Calculated properties

| crystal | system | theory | remark | result |
|---|---|---|---|---|
| gaseous AlBr3(CO) | name: tribromo(carbonyl)aluminium | G0W0@ωB97X-D3(BJ)//ωB97X-D3(BJ) | not checked against measurements | binding energy of occupied level 8 (counted from the highest, with levels of like energy grouped) 21.5 eV; binding energy of occupied level 9 (counted from the highest, with levels of like energy grouped) 24.1 eV; binding energy of occupied level 10 (counted from the highest, with levels of like energy grouped) 37.9 eV |
| corundum (Al2O3) | defect pair of an O-site vacancy and a Ga-on-Al substitution (V_O–Ga_Al), charge +1, spin 1/2, about C1 symmetry, nucleus: Ga with 5 O at 1.90 to 2.06 Å, part of the defect and with the most spin | PBEsol on HSE06 geometries | this charge is never the stable one; the isotropic part lacks core polarization | isotropic ⁶⁹Ga hyperfine coupling a 1268 MHz; axial ⁶⁹Ga hyperfine coupling b (A∥ = a + 2b) 52.2 MHz |
| periclase (MgO) | defect pair of a Mg-site vacancy and a Ti-on-Mg substitution (V_Mg–Ti_Mg), charge +2, spin 1, about C2v symmetry, nucleus: Mg with 6 O at 2.06 to 2.13 Å, 2.13 Å from the atom with the most spin | r²SCAN on HSE06 geometries | HSE06, which gave the structure, may spread the hole too far | quadrupole coupling eQVzz/h of ²⁵Mg -1.52 MHz; net spin on the atom (in its Voronoi cell) -0.009 electrons |
| HNMe2 adsorbed on α-cristobalite SiO2(101) with 4.9 OCH3 per nm² | coverage 0.61 per nm², intact | r²SCAN+rVV10 | distant slab atoms move, so it may depend on the cell's size | shortest nonbonded distance from adsorbate H to surface O 2.46 Å |